Simulation summary

Se on O's site in monoclinic HfO2 (P21/c) (charge +1, spin 1/2, on the O site with 3 Hf at a mean 2.08 Å, about C1 symmetry, nucleus: Hf with 6 O at 2.04 to 2.19 Å and 1 Se at 2.49 Å, 2.49 Å from the atom with the most spin) was studied in PBEsol on HSE06 geometries (remark: this charge is never the stable one), where its net unpaired spin inside the atomic Voronoi polyhedron equals 0.000 electrons. SiHCl3(a) → SiHCl2(a) + Cl(a) on Si-terminated t-WSi2(112) predosed to a coverage of 6.4 Br atoms/nm² (simulation cell of 1.24 nm² in the surface plane) was studied in r²SCAN+rVV10//rev-vdW-DF2 (remark: the same calculation in rev-vdW-DF2 missed its lab check on clean surfaces' barriers; the surface itself rearranges; the layer has a lower arrangement that the search missed; the barrier may be too high, as the path starts above the reactants' lowest state; the layer rearranges into a higher form than its reference, and a lower one may exist), where its energy barrier for the surface reaction from the adsorbed initial state equals 2.22 eV. SiH2I2 adsorbed on Si-terminated NbSi2(10-12) precovered with 5.2 I per nm² (1.53 nm² cell) was studied in r²SCAN+rVV10//rev-vdW-DF2 (remark: the same calculation in rev-vdW-DF2 missed its lab check on clean surfaces; the surface itself rearranges), where its adsorption energy, with more negative values meaning stronger binding equals -0.71 eV. Within r²SCAN+rVV10, one N2 molecule in amorphous Zr2Al2O7 (at one cell's lowest site, centred 2.17 Å from the nearest atom of the undisturbed glass, closest contact N to Zr 2.47 Å, at rest) (remark: a learned potential made the glass; bonds of the glass change; for the intact gas, which may also react with the glass) is found to have a largest harmonic wavenumber of the guest species with the host immobilized of 2420 1/cm, a harmonic wavenumber ν̃ of the 2nd highest guest mode in a rigid glass matrix of 320 1/cm, a harmonic vibrational frequency of the guest's 3rd highest mode with the glass atoms frozen of 280 1/cm, a harmonic wavenumber ν̃ of the 4th highest guest mode in a rigid glass matrix of 250 1/cm, a harmonic wavenumber ν̃ of the 5th highest guest mode in a rigid glass matrix of 240 1/cm and a harmonic wavenumber ν̃ of the 6th highest guest mode in a rigid glass matrix of 200 1/cm. Ru on Ta's site at the 1/2⟨111⟩ 71° mixed dislocation in Ta (Im-3m) (Burgers vector 1/2⟨111⟩, line along ⟨111⟩, glide plane (110), one defect per 8.5 Å of line) was studied in RPBE on PBEsol geometries (remark: the same calculation in r2SCAN missed its lab check), where its Eb to the dislocation, positive if attractive equals 0.33 eV. the gas-phase ligand exchange Cu(dmap)2 + SiH2Cl2 → CuH(dmap) + SiHCl2OCH(CH2N(CH3)2)(CH3) (dmap: 1-dimethylamino-2-propoxide) was studied in PBE0-D3(BJ)//ωB97X-D3(BJ) (remark: not checked against measurements), where its reaction enthalpy ΔHr (298 K) equals 14.3 kJ mol⁻¹. Within RPBE//rev-vdW-DF2, cyclo[C(CH3)(Si)CHCHCHCH] adsorbed on Sc/Si-terminated ScSi(010) (axes c < a < b) (remark: the same calculation in rev-vdW-DF2 missed its lab check; some starts fell apart, so it may be short-lived) is found to have a formation energy referenced to gas-phase CH4, SiH4 and H2 of 7.19 eV. Within LAK on r²SCAN geometries, a Zn atom (bonded to 6 O; to 5 O without the defect; 3.84 Å from the defect) at an O vacancy (charge +2; the missing O was bonded to 2 Ga and 1 Zn; nearest metals Ga at 1.9 Å, Zn at 2.1 Å, Ga at 2.6 Å, Ga at 3.2 Å and Zn at 3.3 Å) in amorphous In-Ga-Zn oxide (In:Ga:Zn = 1:3:2) (remark: such values missed their lab check; a learned potential made the glass) is found to have a zinc-67 quadrupolar coupling C_Q of 23.4 MHz. the reaction Ru(EtCp)(dmpd)* + O* → Ru(cyclo[C(CH2CH3)CCHCHCH])(dmpd)* + OH* on Ru(10-15) (dmpd: 2,4-dimethylpentadienyl) was studied in harmonic transition-state theory on optB88-vdW//rev-vdW-DF2 (remark: the same calculation in rev-vdW-DF2 missed its lab check on barriers; an adsorbate's ring lies on the surface, and has nearly left its metal; the barrier may be far too high, as the path may not begin at the reactant's lowest pose), where its log10 of the reverse reaction rate per site in s⁻¹ at unit coverages and 300 °C equals -8.4. A substitutional Zr impurity at the Ir site (Zr(Ir)) in AlIr (No. 221) was studied in optB86b-vdW on r²SCAN geometries (remark: not checked against measurements; a structure wasn't relaxed in its final electronic state; may not be converged with the cell's size), where its dissolution energy of Zr with elemental bulk Zr and Ir as reference states equals 2.57 eV. Cd on Ge's site in rutile GeO2 (P42/mnm) (net spin 2 μB at charge 0 and 1 μB at charge -1) was studied in HSE06 (remark: such barriers missed their lab check, and real ones can be far lower), where its electron capture barrier from Marcus theory (initial charge state 0) equals 1.96 eV and its Marcus activation energy for hole capture by the defect in charge state -1 equals 0.00 eV. Within HSE06 (partly with r²SCAN force constants) + T-matrix, Bi on Al's site in α-Al2O3 (neutral) (remark: not checked against measurements) is found to have a frequency of the lowest phonon-scattering resonance, sharp or broad, determined from scattering phase shifts of 2.9 THz.